Simulation summary

We ran optB88-vdW//rev-vdW-DF2 on the Si-terminated (021) surface of C49-TiSi2 (indexed with a < c < b) with a layer of adsorbed Cl atoms (slab area 1.36 × 10⁻¹⁴ cm² per cell) (remark: not checked against measurements; the surface itself rearranges; at best metastable in rev-vdW-DF2; lies above a mixture of thinner and denser layers in rev-vdW-DF2; may be far too high, as forms that rebuild the surface were set aside) and found that its mean formation energy per adsorbate (11.8 per nm², against Cl2(g)) is -1.79 eV. When surface-bound BH on the (211) facet of rhodium (slab area 1.07 × 10⁻¹⁴ cm² per cell) is calculated with optB88-vdW//rev-vdW-DF2 (remark: lies above a mixture of thinner and denser layers in rev-vdW-DF2), the mean formation energy per adsorbate (15.0 per nm², against BH3(g) and H2(g)) is -1.72 eV. When Co-covered CoSi2(111) surface with Si termination (atomic Co adlayer) (slab area 1.12 × 10⁻¹⁴ cm² per cell) is calculated with RPBE//rev-vdW-DF2 (remark: not checked against measurements; lies above a mixture of thinner and denser layers in rev-vdW-DF2), the mean formation energy per adsorbate (10.8 per nm², against Co(s)) is 0.17 eV. We ran r2SCAN+rVV10//rev-vdW-DF2 on an atomic nitrogen overlayer on the Ni/Si-terminated (010) surface of NiSi (b < a < c setting) (slab area 1.16 × 10⁻¹⁴ cm² per cell) (remark: not checked against measurements; may be too high, as it was run without spin) and found that its mean formation energy per adsorbate (0.9 per nm², against N2(g)) is -1.20 eV, its mean formation energy per adsorbate (3.5 per nm², against N2(g)) is -1.25 eV, its mean formation energy per adsorbate (5.2 per nm², against N2(g)) is -1.20 eV and its mean formation energy per adsorbate (6.9 per nm², against N2(g)) is -1.19 eV. We ran r2SCAN+rVV10//rev-vdW-DF2 on acac adlayer on mixed Al/Ni-terminated NiAl(110) (1.64 nm² cell, acac: acetylacetonate) (remark: not checked against measurements) and found that its mean formation energy per adsorbate (4.3 per nm², against CH4(g), H2O(g) and H2(g)) is 5.13 eV. When an adlayer of atomic P on Si-terminated IrSi(011) (axes b < a < c) (slab area 1.57 × 10⁻¹⁴ cm² per cell) is calculated with RPBE//rev-vdW-DF2 (remark: not checked against measurements; lies above a mixture of thinner and denser layers in rev-vdW-DF2), the mean formation energy per adsorbate (2.5 per nm², against PH3(g) and H2(g)) is -0.54 eV and the mean formation energy per adsorbate (12.7 per nm², against PH3(g) and H2(g)) is -0.30 eV. We ran rev-vdW-DF2 on the SiH(ads) layer on MoSi2(110) (tetragonal phase, Mo/Si-term.) (slab area 1.25 × 10⁻¹⁴ cm² per cell) (remark: not checked against measurements) and found that its mean formation energy per adsorbate (13.6 per nm², against SiH4(g) and H2(g)) is -0.34 eV and its mean formation energy per adsorbate (16.8 per nm², against SiH4(g) and H2(g)) is 0.07 eV. When an adlayer of MoCp on Mo(110) (slab area 1.75 × 10⁻¹⁴ cm² per cell) is calculated with r2SCAN+rVV10//rev-vdW-DF2 (remark: not checked against measurements), the mean formation energy per adsorbate (0.6 per nm², against Mo(s), CH4(g) and H2(g)) is 5.58 eV, the mean formation energy per adsorbate (1.7 per nm², against Mo(s), CH4(g) and H2(g)) is 4.95 eV, the mean formation energy per adsorbate (2.9 per nm², against Mo(s), CH4(g) and H2(g)) is 5.07 eV, the mean formation energy per adsorbate (3.4 per nm², against Mo(s), CH4(g) and H2(g)) is 5.07 eV and the mean formation energy per adsorbate (4.0 per nm², against Mo(s), CH4(g) and H2(g)) is 5.16 eV. When the Al(CH3) adlayer on the Al-terminated RuAl(100) surface (slab area 1.07 × 10⁻¹⁴ cm² per cell) is calculated with rev-vdW-DF2 (remark: not checked against measurements; lies above a mixture of thinner and denser layers in rev-vdW-DF2), the mean formation energy per adsorbate (1.9 per nm², against Al(s), CH4(g) and H2(g)) is 0.39 eV, the mean formation energy per adsorbate (2.8 per nm², against Al(s), CH4(g) and H2(g)) is 0.34 eV, the mean formation energy per adsorbate (3.7 per nm², against Al(s), CH4(g) and H2(g)) is 0.32 eV and the mean formation energy per adsorbate (5.6 per nm², against Al(s), CH4(g) and H2(g)) is 0.29 eV. We ran r2SCAN+rVV10//rev-vdW-DF2 on γ-TiAl(110) (Al termination) with a CH3C adlayer (slab area 1.37 × 10⁻¹⁴ cm² per cell) (remark: not checked against measurements; the surface itself rearranges; the slab's lower magnetic state isn't used) and found that its mean formation energy per adsorbate (8.8 per nm², against CH4(g) and H2(g)) is 2.25 eV and its mean formation energy per adsorbate (9.5 per nm², against CH4(g) and H2(g)) is 2.34 eV. We ran rev-vdW-DF2 on surface-bound CH3C on the (0001) facet of ruthenium (slab area 1.02 × 10⁻¹⁴ cm² per cell) and found that its mean formation energy per adsorbate (1.0 per nm², against CH4(g) and H2(g)) is 0.80 eV, its mean formation energy per adsorbate (2.9 per nm², against CH4(g) and H2(g)) is 0.83 eV, its mean formation energy per adsorbate (3.9 per nm², against CH4(g) and H2(g)) is 0.86 eV, its mean formation energy per adsorbate (5.9 per nm², against CH4(g) and H2(g)) is 0.92 eV, its mean formation energy per adsorbate (6.9 per nm², against CH4(g) and H2(g)) is 0.94 eV and its mean formation energy per adsorbate (7.9 per nm², against CH4(g) and H2(g)) is 0.97 eV. We ran r2SCAN+rVV10//rev-vdW-DF2 on the Si-terminated (210) surface of TiSi (indexed with b < c < a) with a layer of adsorbed F atoms (slab area 0.97 × 10⁻¹⁴ cm² per cell) (remark: not checked against measurements; the surface itself rearranges; lies above a mixture of thinner and denser layers in rev-vdW-DF2) and found that its mean formation energy per adsorbate (14.4 per nm², against F2(g)) is -3.95 eV. We ran r2SCAN+rVV10//rev-vdW-DF2 on I-covered TaSi2(10-12) surface with Si termination (atomic I adlayer) (slab area 1.53 × 10⁻¹⁴ cm² per cell) (remark: not checked against measurements) and found that its mean formation energy per adsorbate (0.7 per nm², against I2(g)) is -1.75 eV, its mean formation energy per adsorbate (2.6 per nm², against I2(g)) is -1.78 eV, its mean formation energy per adsorbate (3.9 per nm², against I2(g)) is -1.74 eV, its mean formation energy per adsorbate (5.2 per nm², against I2(g)) is -1.72 eV and its mean formation energy per adsorbate (6.5 per nm², against I2(g)) is -1.54 eV. When Cl-covered Al3Ti(110) surface with Al termination (atomic Cl adlayer) (slab area 1.4 × 10⁻¹⁴ cm² per cell) is calculated with rev-vdW-DF2 (remark: not checked against measurements; lies above a mixture of thinner and denser layers in rev-vdW-DF2), the mean formation energy per adsorbate (5.7 per nm², against Cl2(g)) is -2.21 eV. When an adsorbate layer of SiCl on Si-terminated RhSi(011) with the MnP structure (axes c > a > b) (slab area 1.58 × 10⁻¹⁴ cm² per cell) is calculated with rev-vdW-DF2 (remark: not checked against measurements), the mean formation energy per adsorbate (0.6 per nm², against SiH4(g), HCl(g) and H2(g)) is -1.59 eV, the mean formation energy per adsorbate (2.5 per nm², against SiH4(g), HCl(g) and H2(g)) is -1.88 eV, the mean formation energy per adsorbate (5.1 per nm², against SiH4(g), HCl(g) and H2(g)) is -1.85 eV, the mean formation energy per adsorbate (6.3 per nm², against SiH4(g), HCl(g) and H2(g)) is -1.71 eV, the mean formation energy per adsorbate (7.6 per nm², against SiH4(g), HCl(g) and H2(g)) is -1.63 eV and the mean formation energy per adsorbate (10.1 per nm², against SiH4(g), HCl(g) and H2(g)) is -1.29 eV. When the CH3O adsorbate layer on the mixed Mo–N termination of β-Mo2N(001) (slab area 1.08 × 10⁻¹⁴ cm² per cell) is calculated with RPBE//rev-vdW-DF2 (remark: not checked against measurements), the mean formation energy per adsorbate (0.9 per nm², against CH4(g), H2O(g) and H2(g)) is 0.67 eV, the mean formation energy per adsorbate (2.8 per nm², against CH4(g), H2O(g) and H2(g)) is 0.82 eV, the mean formation energy per adsorbate (4.6 per nm², against CH4(g), H2O(g) and H2(g)) is 0.80 eV, the mean formation energy per adsorbate (5.6 per nm², against CH4(g), H2O(g) and H2(g)) is 0.80 eV, the mean formation energy per adsorbate (7.4 per nm², against CH4(g), H2O(g) and H2(g)) is 0.88 eV and the mean formation energy per adsorbate (8.3 per nm², against CH4(g), H2O(g) and H2(g)) is 0.93 eV.